Crystal  Space group  System  Functional  Remark  Result
Sr6YAlB6O18  R-3  F_O, frac. coords [0.01, 0.26, 0.2], Wyckoff symbol 18f  r2SCAN with HSE06 band edges  further charges may be stable  emission width at 300 K (hole capture at charge -1) 1.12 eV
VAgOF4 (001) surface  P2_1/c  top layer F, then O  r2SCAN  -  surface energy 0.20 J/m2
cubic Sc2O3  -  nearest-neighbor Zr_Sc–H_i pair  HSE06  -  net spin moment (charge +2) 0 μB; net spin moment (charge 0) 0 μB; net spin moment (charge -2) 0 μB
Li5AlO4  Pbca  Li vacancy, site 8c at 0.14 0.1 0.39  r2SCAN with HSE06 band edges  further charges may be stable  zero phonon line (electron capture at charge 0) 4.67 eV; relaxation energy (electron capture at charge 0) 1.21 eV; mean phonon energy (electron capture at charge 0) 79 meV; lower bound on the Huang Rhys factor (electron capture at charge 0) 15.4; classical barrier to nonradiative capture (electron capture at charge 0) 2.46 eV; emission peak if radiative (electron capture at charge 0) 3.45 eV
ScTiFe4  F-43m  (110) surface, ending in half a plane of Fe over ScTiFe2  r2SCAN  -  moment within spheres of topmost atoms (Fe) 2.96 μB; moment within spheres of topmost atoms (Sc) 0.54 μB; moment within spheres of topmost atoms (Ti) 1.42 μB
CuErGe (10-12) surface  P6_3mc  top layer Ge, then Cu and 2 Er  r2SCAN  -  work function 4.14 eV
Ga2CaO4  Pna2_1  self-trapped hole  r2SCAN  -  trapping energy 1.08 eV; level above valence band 2.81 eV; distortion energy 1.73 eV
CaTe2O5  P21/c  N on O's site, site 4e at 0.2 0.52 0.85  r2SCAN with HSE06 band edges  -  unpaired electrons (charge +3) 0.00; unpaired electrons (charge +2) 1; unpaired electrons (charge +1) 0.00; unpaired electrons (charge 0) 1; unpaired electrons (charge -1) 0.00